Simulation summary

compound  space group  system  measured  method  remark  result
monoclinic HfO2  P21/c  Al on Hf's site next to Sn on Hf's site, in its lowest form at each charge  -  r²SCAN  not checked against measurements  transition level ε(3−/−) measured from the VBM 3.76 eV; pressure coefficient of the energy separation from the VBM up to the (-1/-3) level 51 meV/GPa; pressure coefficient of the (-1/-3) transition level relative to the conduction band, as depth below the CBM -46 meV/GPa
wurtzite zinc(II) oxide  -  Cu-S pair (Cu_Zn–S_O), minimum-energy configuration at every charge state  -  r²SCAN  its two charges lie on unlike sites or axes; one charge would lose its carrier to a band; not checked against measurements  transition level ε(+/2+) measured from the VBM -1.06 eV; pressure coefficient of the energy separation from the VBM up to the (+2/+1) level -63 meV/GPa; pressure coefficient of the (+2/+1) transition level relative to the conduction band, as depth below the CBM 73 meV/GPa
adjacent substitutional manganese (on the tungsten site) and oxygen (on the selenium site) in free-standing monolayer 2H-WSe₂  -  -  -  dielectric-dependent range-separated hybrid r2SCAN  such values missed their lab check  transition level ε(2−/−) measured from the VBM 2.60 eV; transition level ε(2−/−) measured down from the CBM -0.03 eV; ε(-1/-2) vs. vacuum -3.16 eV
ordered In₀.₂₅Al₀.₇₅P  P4̄3m  Pt interstitial, ordered alloy  -  HSE06  a lower state may be missing; spin-orbit coupling matters here, and is left out; less sure for a partly filled d or f shell; a charge may not be stable; the host's gap may be too narrow; this method missed its lab check  transition level ε(+/2+) measured from the VBM 0.08 eV; transition level ε(+/2+) measured down from the CBM 2.32 eV
ordered Hf₀.₅Zr₀.₅O₂  Pc  Sc-vacancy pair (Sc_Hf–V_O), 2Hf+1Zr-coordinated O site (mean 2.11 Å), net spin polarization 1 μB in the -2 charge state and 0 μB in the -3 charge state, -2 state taken in its metastable configuration  -  HISS  the pair isn't bound at some charges; this method missed its lab check  transition level ε(3−/2−) measured from the VBM 5.90 eV; transition level ε(3−/2−) measured down from the CBM 0.59 eV
cubic Y2O3  Ia-3  F on O's site, net spin 0 μB at charge +1 and 1 μB at charge 0  -  r²SCAN  this method missed its lab check  transition level ε(0/+) measured from the VBM 4.30 eV; transition level ε(0/+) measured down from the CBM 0.38 eV
BN  F-43m  Ca on B's site  -  HSE06  the host's gap may be too narrow; not converged with the cell's size; not checked against measurements  transition level ε(−/0) measured from the VBM 1.43 eV; transition level ε(−/0) measured down from the CBM 4.36 eV
theta-aluminium oxide  C2/m  Si-Si pair (Si_Al–Si_Al), minimum-energy configuration at every charge state  -  HSE06  its two charges lie on unlike sites or axes; not checked against measurements  transition level ε(2−/0) measured from the VBM 6.28 eV; pressure coefficient of the energy separation from the VBM up to the (0/-2) level 54 meV/GPa; pressure coefficient of the (0/-2) transition level relative to the conduction band, as depth below the CBM -9 meV/GPa
ordered ZnSe₀.₂₅S₀.₇₅  P4̄3m  Au replacing Zn, ordered alloy  -  HSE06  spin-orbit coupling matters here, and is left out; less sure for a partly filled d or f shell; the host's gap may be too narrow  transition level ε(0/+) measured from the VBM 0.26 eV; transition level ε(0/+) measured down from the CBM 2.78 eV; transition level ε(−/0) measured from the VBM 1.00 eV; transition level ε(−/0) measured down from the CBM 2.03 eV
MgZnSe2  P-4m2  Mo on Mg's site, an ordered alloy  -  DD-RSH-CAM  less sure for a partly filled d or f shell  transition level ε(+/2+) measured from the VBM 1.27 eV; transition level ε(+/2+) measured down from the CBM 2.48 eV; transition level ε(0/+) measured from the VBM 2.05 eV; transition level ε(0/+) measured down from the CBM 1.70 eV; transition level ε(−/0) measured from the VBM 3.17 eV; transition level ε(−/0) measured down from the CBM 0.58 eV
wurtzite aluminium nitride  -  Si-vacancy pair (Si_Al–V_N), overall spin moment 0 μB when the defect charge is -2, 1 μB when it is -3  -  r²SCAN  one charge is never the lowest (negative U); this method missed its lab check  transition level ε(3−/2−) measured from the VBM 4.50 eV; transition level ε(3−/2−) measured down from the CBM 0.40 eV
zincblende zinc(II) sulfide  F4̄3m  Ag replacing Zn, minimum-energy configuration at every charge state  ZnS (phase not stated): defect level above the valence band 720 meV (for Ag, acceptor)  DD-r2SCAN  not checked against measurements  transition level ε(−/0) measured from the VBM 0.80 eV; pressure coefficient of the energy separation from the VBM up to the (0/-1) level 3 meV/GPa; pressure coefficient of the (0/-1) transition level relative to the conduction band, as depth below the CBM 58 meV/GPa